Computed values

cubic TiN [Fm-3m, No. 225], cobalt in an interstitial position
functional: PBEsol on r²SCAN geometries
remark: not checked against measurements
Co defect formation energy (reference: elemental bulk Co): 5.92 eV